Relaxed structures from a DFT study of N on O's site near the interface of amorphous Al2O3 on amorphous InGaZnO4

They can include metastable forms and reference structures, such as a clean host or a free molecule. Learned potentials proposed many of the starting structures, and made any amorphous part.

A periodic cell (Al104Ga40In40NO315Zn40, charge +4, net moment 1 μB), relaxed in HSE06:
540
Lattice="11 11 0 -11 11 0 0 0 25.6374" pbc="T T T"
Al 0.522 1.002 0.097
O -3.384 9.489 0.226
O 7.642 9.521 0.199
O 0.375 10.021 0.152
O 0.148 21.078 0.231
Ga -2.809 14.764 0.363
In 2.6 14.951 0.432
Ga -2.599 3.989 0.454
In 2.646 4.019 0.532
O 5.781 7.298 0.509
O -5.206 7.131 0.616
Zn 3.684 11.609 0.616
Zn -4.083 11.226 0.685
Zn 7.026 11.284 0.684
Zn -7.429 11.537 0.734
In 3.704 7.66 0.877
O 1.571 7.834 0.986
In -1.51 9.184 1.016
Ga -5.264 16.429 1.033
Ga -5.268 5.278 1.131
In -7.28 7.471 1.119
O -5.09 14.225 1.124
O 1.515 18.584 1.094
In -1.589 20.091 1.115
O -1.907 5.503 1.236
O 3.901 5.522 1.183
In 0.086 6.303 1.215
O 5.948 14.264 1.211
O -2.017 16.281 1.175
O 3.882 16.335 1.349
In -0.095 17.171 1.419
O 3.434 9.866 1.478
Zn -0.089 14.009 1.518
O -7.652 9.769 1.567
O 0.409 12.098 1.643
O 3.162 13.243 1.605
O -1.96 13.649 1.581
Zn 1.457 20.481 1.588
O -1.853 2.804 1.653
O -7.805 13.241 1.664
Zn 0.029 3.073 1.792
Zn 1.549 9.746 1.759
O 0.496 1.15 1.889
O 0.973 15.485 2.145
O 1.057 4.615 2.184
O -5.213 11.311 2.325
O 5.844 11.332 2.291
O -2.16 10.658 2.441
O -1.232 7.697 2.523
O 8.848 10.638 2.492
Ga -5.239 13.142 2.548
Ga 5.837 13.137 2.595
O -1.381 18.571 2.619
O -4.631 16.622 2.835
O -4.587 5.592 2.905
O 4.364 7.772 2.98
Ga -0.586 11.396 3.017
Zn -2.606 16.826 3.012
Zn -2.477 5.941 3.066
O -6.686 7.704 3.11
Ga 10.436 11.311 3.111
O 0.489 9.847 3.436
In 4.345 9.927 3.384
Ga -8.154 13.05 3.446
Ga 2.886 13.061 3.391
O 0.462 20.709 3.398
In -6.745 9.892 3.472
Zn -2.168 13.873 3.497
Zn -2.136 2.883 3.571
O 1.092 6.807 3.663
O 1.01 17.7 3.665
O -3.866 13.086 3.8
O 7.191 13.066 3.839
O -6.397 13.723 3.898
O 4.629 13.703 3.894
Ga 1.41 4.958 3.997
Ga -0.177 8.122 3.97
O 2.971 11.376 4.047
Zn -5.984 15.723 3.986
Zn 5 15.711 3.99
Ga 1.382 15.858 3.964
Ga -0.245 19.029 4.006
Zn 2.938 7.189 4.142
In -3.619 10.939 4.101
In 7.435 10.947 4.168
O -8.065 11.387 4.171
Zn 2.847 18.127 4.24
O 1.624 3.065 4.312
O -1.63 4.552 4.328
In -4.966 7.353 4.311
In 6.029 7.39 4.284
O 1.672 14.008 4.348
O -1.685 15.544 4.268
O -4.969 9.412 4.393
O 6.065 9.442 4.4
O -0.873 1.453 4.521
O -0.874 12.504 4.458
O 3.244 5.25 4.592
O 3.21 16.212 4.584
O -3.053 6.913 4.955
Zn -9.39 10.203 5.001
Zn 1.69 10.27 5.005
O -3.1 17.902 5.011
O -8.058 8.823 5.122
O 3.003 8.868 5.082
O -2.256 10.085 5.465
O 8.791 10.069 5.508
Ga -5.27 13.438 5.486
Ga 5.707 13.431 5.528
O -4.809 15.249 5.531
O 6.172 15.235 5.545
Zn 0.128 2.995 5.634
Zn 0.142 13.964 5.659
O -0.348 8.184 5.767
O -0.34 19.139 5.795
O 0.892 4.959 5.892
O -4.414 11.905 5.934
O 0.861 15.911 5.876
In -2.759 5.015 5.97
O 6.604 11.923 5.977
In -2.724 16.002 5.97
O -5.911 6.865 6.144
O 5.081 6.883 6.108
In 2.8 4.095 6.418
In -1.241 11.564 6.442
In 2.796 15.054 6.391
In 9.791 11.546 6.516
In -2.347 8.259 6.557
O 4.141 13.346 6.603
O -6.835 13.394 6.602
In -2.348 19.238 6.578
Zn 0.263 6.568 6.711
O -10.173 10.729 6.716
O 0.821 10.773 6.687
Zn 0.279 17.526 6.739
In -7.151 8.297 6.926
In 3.856 8.32 6.898
O -1.255 2.619 7.044
O -1.252 13.616 7.045
O 1.505 2.549 7.135
Zn -8.246 11.965 7.076
Zn 2.753 11.954 7.131
O 1.5 13.552 7.198
O -6.85 10.409 7.276
O 4.158 10.404 7.318
Zn -5.332 16.415 7.319
Zn -5.373 5.405 7.394
O -1.627 6.341 7.363
O -1.612 17.316 7.376
O 1.725 7.71 7.583
O 1.722 18.669 7.629
In -4.629 10.829 7.652
In 6.347 10.843 7.688
O -3.581 4.438 7.791
O -3.936 8.831 7.807
O 7.064 8.849 7.804
Ga 0.787 9.315 7.846
O -3.554 15.416 7.791
Ga 0.804 20.288 7.897
O 3.982 15.512 8.04
O 4.026 4.548 8.072
O -2.548 11.428 8.127
O 8.431 11.429 8.157
In -2.906 13.548 8.519
In 8.057 13.549 8.488
Ga -6.559 13.703 8.545
Ga 4.396 13.729 8.586
In 0.202 2.996 8.748
O -0.873 9.082 8.667
O -4.908 12.867 8.667
O 6.058 12.895 8.7
O -0.865 20.059 8.694
In 0.234 14.041 8.799
Zn -2.472 5.524 9.011
O -6.818 8.327 9.014
O 4.183 8.31 9.005
Zn -2.459 16.517 9.016
O -7.684 12.183 9.106
O 3.329 12.175 9.117
O 5.936 6.135 9.226
Ga -7.129 10.227 9.159
Ga 3.86 10.2 9.215
O -5.083 6.114 9.299
O -9.028 9.752 9.329
O 1.935 9.796 9.286
O -0.068 1.088 9.533
Zn 2.229 7.64 9.535
O -1.604 3.783 9.616
In 6.293 8.149 9.605
In -4.735 8.15 9.632
Zn 2.227 18.573 9.59
O -0.08 12.171 9.67
O -1.562 14.805 9.667
O -5.326 10.373 9.791
O 5.673 10.37 9.83
O 1.641 3.899 9.908
In -1.644 10.904 9.964
In 9.347 10.903 10.002
Ga 4.609 5.292 10.146
Zn -9.377 11.471 10.108
Zn 1.656 11.548 10.079
O 1.607 14.93 10.062
O -2.687 7.048 10.246
Ga -1.045 7.921 10.162
O -2.695 18.052 10.24
Ga -1.028 18.904 10.189
O 0.485 6.98 10.41
O -6.5 14.43 10.359
O 4.468 14.444 10.413
Ga 4.671 16.302 10.357
O 0.457 17.907 10.46
Zn -4.866 12.206 10.572
Zn 6.103 12.252 10.6
O -2.922 12.486 10.588
O 8.053 12.464 10.606
O 3.167 6.409 10.721
O 3.193 17.416 10.781
Ga 2.813 2.969 11.054
Ga 2.815 14.048 11.216
O -1.32 9.369 11.341
O -1.304 20.353 11.367
In 1.18 5.326 11.503
O 3.333 9.354 11.623
In -1.867 2.87 11.652
O -8.854 12.388 11.677
O 2.185 12.401 11.698
In -1.759 13.807 11.689
In 1.113 16.3 11.679
O 5.386 5.917 11.937
Ga 4.208 7.498 11.905
O -7.701 9.324 11.922
Zn -3.477 17.215 11.947
O -5.596 5.911 12.049
Zn -3.516 6.241 11.963
Ga -6.831 7.5 12.008
O -5.176 8.473 11.975
O 5.825 8.489 11.999
O -0.112 3.751 12.116
Zn 4.975 10.308 12.342
O -5.785 12.206 12.254
O 5.252 12.191 12.319
O 2.728 4.169 12.422
O -2.945 4.484 12.424
Zn -6.089 10.313 12.43
O 0.054 14.439 12.363
O -2.838 15.474 12.416
O 2.75 15.241 12.601
O -0.879 1.15 12.748
O -0.95 11.994 12.826
Ga 2.08 9.081 12.945
Ga 0.859 12.33 12.947
Ga 0.947 1.278 13.041
Zn 4.303 4.776 13.135
Ga -1.333 8.938 13.149
O -2.789 18.671 13.229
Ga -1.285 19.839 13.158
O -2.781 7.719 13.265
O 0.446 8.23 13.369
Ga -8.819 9.021 13.373
Zn 4.318 15.883 13.43
O 3.181 7.589 13.457
O 3.219 18.293 13.548
O 0.453 19.185 13.504
O 0.7 5.557 13.679
O 1.575 10.666 13.737
Ga -5.105 12.988 13.722
O 0.344 16.534 13.668
Al 0.003 3.979 13.849
Ga -4.418 8.379 13.781
Ga 6.632 8.395 13.79
Ga 5.889 13.025 13.796
O -3.292 13.152 13.825
O -9.587 10.719 13.902
O 7.749 13.166 13.896
O -5.179 14.865 14.038
Al -3.254 4.021 14.099
O -4.828 10.137 14.106
O 6.191 10.132 14.136
O 5.824 14.832 14.092
Al -3.131 14.981 14.066
Al 0.118 14.851 14.163
O 1.014 2.605 14.298
O 1.011 13.308 14.449
Al 0.625 6.963 14.639
O 9.386 9.82 14.654
O -1.5 9.898 14.696
In 9.316 11.957 14.693
Al 0.45 17.88 14.734
O -1.495 3.947 14.797
In -1.744 12.034 14.826
O -1.541 14.599 14.867
O -3.58 5.487 15.129
O 4.026 5.569 15.101
O -3.555 16.465 15.091
Al 3.636 7.387 15.192
O -5.325 7.518 15.247
O 5.614 7.538 15.177
O -8.061 9.154 15.173
O 3.189 9.288 15.424
O -5.734 12.407 15.387
Al -5.285 16.139 15.374
O 4.027 16.614 15.413
Al 3.502 18.422 15.363
Al 1.806 10.438 15.451
O 5.334 12.387 15.519
O -0.794 7.211 15.631
Al -9.215 10.4 15.622
O 1.977 6.732 15.734
Al -4.875 10.873 15.704
Al 6.288 10.899 15.691
O 1.846 17.647 15.741
O -0.982 18.215 15.724
Al -5.259 5.573 15.836
O 3.025 3.3 15.885
Al 2.43 4.961 16.043
Al -2.354 6.439 16.03
O 3.046 14.265 15.989
O 0.656 15.143 16.041
Al 1.324 2.416 16.068
Al 2.383 15.936 16.125
Al -1.191 8.927 16.182
O 7.921 11.237 16.218
O -3.239 11.277 16.246
Al 1.415 13.361 16.199
Al -2.544 17.47 16.247
Al -1.341 19.929 16.232
O -0.528 1.836 16.279
O 0.53 9.585 16.346
O -8.778 11.916 16.327
O 0.698 4.155 16.441
O -2.858 8.161 16.376
O 0.362 20.666 16.422
O 7.915 8.215 16.544
O 2.244 11.773 16.455
Al -6.461 13.661 16.456
Al -1.165 3.554 16.608
O -0.479 12.786 16.58
Al 4.555 13.643 16.598
Al -1.193 14.495 16.697
O -5.574 9.692 16.805
O -5.306 15.018 16.762
Al -4.559 8.145 16.907
O 5.67 15.012 16.884
Al 6.122 7.866 16.974
Al 3.877 9.351 17.012
O 5.611 9.796 16.972
O 8.093 13.904 17.01
O 4.023 7.573 17.121
O -2.036 5.139 17.216
O -2.066 16.031 17.174
O -7.169 7.629 17.297
O -2.964 13.757 17.295
O -4.42 6.292 17.4
Al -3.73 4.369 17.572
Al 8.042 12.301 17.59
Al -3.742 15.309 17.626
O -4.236 17.281 17.578
O 2.574 5.144 17.818
Al -3.153 12.098 17.811
Al -6.911 9.266 17.879
O -8.404 10.143 17.886
O 2.364 16.153 17.895
O -6.705 12.875 17.973
Al 1.025 9.531 18.072
O 1.523 13.458 18.123
Al 0.906 20.465 18.11
O 1.452 2.329 18.217
Al 2.718 6.832 18.187
O 2.879 10.041 18.179
Al -8.296 12.007 18.163
O 4.204 12.833 18.176
Al 1.083 4.237 18.436
O -0.861 9.046 18.427
O 6.61 11.786 18.436
Al 2.573 11.919 18.382
Al 2.71 17.785 18.382
O -0.931 19.877 18.382
O -0.725 3.4 18.537
O 1.338 7.86 18.478
O -0.633 14.498 18.531
O 1.297 18.808 18.603
O -4.326 8.452 18.686
O -4.557 11.453 18.673
Al -0.164 12.714 18.666
O 0.096 5.68 18.834
Al 6.161 10.079 18.833
O 0.783 11.109 18.826
O -1.729 11.774 18.793
O 9.251 11.899 18.752
Al 1.233 15.133 18.84
Al -0.135 1.736 18.938
O 5.671 8.347 18.881
Al -3.822 6.781 19.112
Al -0.379 7.361 19.127
Al -1.568 4.974 19.176
O -10.603 10.859 19.152
O -1.905 17.582 19.209
O -3.53 4.59 19.327
O -2.1 6.761 19.252
Al 9.554 10.277 19.349
Al -3.643 17.536 19.308
O -3.505 15.597 19.395
Al -1.519 15.827 19.38
Al -0.272 18.298 19.384
Al -5.908 12.395 19.525
Al 5.337 12.48 19.476
O 7.781 9.656 19.578
O 0.279 16.528 19.6
O -6.516 9.26 19.655
Al -1.485 10.255 19.655
O 3.474 6.635 19.799
Al -4.64 9.893 19.812
O -7.658 11.779 19.89
O 3.553 17.622 19.916
O 5.141 10.792 20.088
N 7.717 8.419 20.239
O 1.774 4.191 20.306
Al 4.897 7.544 20.282
O 2.816 11.778 20.255
O 2.191 14.962 20.348
O -4.972 6.343 20.367
O 6.036 6.242 20.46
O -2.987 10.086 20.494
O 0.372 12.9 20.476
O -5.062 13.693 20.505
O 6.2 13.568 20.597
O 0.374 1.726 20.71
Al -6.129 7.692 20.742
Al 1.101 11.191 20.707
Al 6.276 15.62 20.819
O -1.193 4.688 20.911
Al 2.896 5.415 20.946
O -0.115 7.444 20.884
O 2.062 9.495 20.914
O -5.463 11.242 20.91
Al -4.92 15.468 20.871
O -9.109 9.687 20.991
Al -7.369 10.348 20.971
Al 3.676 10.301 21.017
Al -10.439 10.932 21.043
Al 3.065 16.339 21.019
O -0.472 10.335 21.065
O 9.777 10.435 21.109
O -1.448 15.656 21.136
O 0.002 18.568 21.119
O -4.786 8.717 21.432
Al 1.24 2.994 21.497
O 7.687 8.581 21.512
Al 1.419 13.857 21.501
O 4.26 4.478 21.625
O 4.389 8.599 21.584
O 4.539 15.463 21.583
Al 0.043 5.784 21.675
Al 1.272 8.155 21.695
Al 0.085 16.678 21.676
Al -4.48 12.503 21.868
Al 1.647 19.067 21.872
O 1.811 6.405 21.955
O -7.37 8.217 22
O 1.875 17.214 21.995
Al -3.425 9.577 22.132
Al 7.008 12.946 22.053
Al 8.498 10.017 22.244
O -3.666 4.788 22.323
O -2.809 13.168 22.274
Al -2.339 14.911 22.395
O -3.921 15.711 22.381
O -2.375 2.474 22.475
Al -1.922 4.317 22.483
O 1.115 11.41 22.539
O -8.444 13.338 22.54
O 0.57 14.983 22.529
O 7.135 11.192 22.603
O 2.812 13.471 22.59
O 0.426 4.031 22.674
O 4.028 10.999 22.698
O -7.224 10.855 22.788
O -10.165 11.069 22.814
Al -0.396 10.32 22.864
Al -6.948 14.256 22.916
O -1.141 6.021 23.032
O -1.941 9.159 23.01
O -4.099 11.004 23.017
Al 4.273 14.367 22.953
O -5.48 13.294 23.123
O 0.612 8.806 23.231
O 5.783 13.439 23.196
O -5.778 6.366 23.349
Al 4.344 8.122 23.344
Al -8.637 11.736 23.35
Al 2.591 11.864 23.287
O -0.793 16.953 23.289
O 5.1 6.587 23.434
O -1.576 20.228 23.511
Al -6.711 7.767 23.57
Al 5.554 10.95 23.61
O 0.971 19.464 23.572
Al -4.258 5.747 23.713
Al -5.717 10.743 23.749
Al -4.406 16.817 23.692
Al -1.611 7.551 23.761
Al -2.263 12.75 23.929
Al -1.53 18.413 23.911
O 5.612 9.234 24.028
Al -0.005 20.994 24.011
O -1.711 14.564 24.116
O -3.281 18.164 24.103
Al -2.004 2.021 24.17
O -3.308 7.182 24.192
O -0.921 11.634 24.169
Al 0.045 15.312 24.166
O -5.627 9.041 24.264
O -1.534 3.782 24.425
Al 0.254 4.127 24.417
O 2.955 8.272 24.457
O 10.153 11.821 24.544
O -6.95 14.458 24.667
O 4.201 14.538 24.705
O 3.088 18.491 24.763
Al 1.144 8.484 24.934
Al 1.325 18.3 24.917
O -8.876 11.587 25.046
O 2.228 11.712 24.953
Al -5.344 13.561 25.011
O -4.178 4.647 25.145
Al 6.697 8.289 25.058
O -3.527 12.966 25.146
Al 5.853 13.698 25.079
O -4.281 15.744 25.129
O 1.075 16.468 25.132
O 1.133 5.369 25.216
O -0.662 7.742 25.25
Al -4.356 8.209 25.206
O -5.822 11.746 25.226
O 5.335 11.834 25.15
O 7.595 12.991 25.212
O 0.648 13.894 25.267
Al 0.526 11.908 25.445
O 0.785 2.815 25.485
O -0.723 18.562 25.469
